We ran B3LYP-D4/C-PCM with 12 explicit outer waters on [Ce(C3H6NO2)(H2O)6]²⁺(aq) (dodecahedral, doublet, ligand bound by 2 carboxyl O; ligand, in any protonation state: β-alaninate) and found that its mean cerium–carboxyl oxygen bond length is 2.600 Å, its mean Ce–O(H2O) bond length is 2.563 Å, its no. of H-bonds donated to outer H₂O is 10 and its number of hydrogen bonds accepted from outer-sphere water molecules is 5.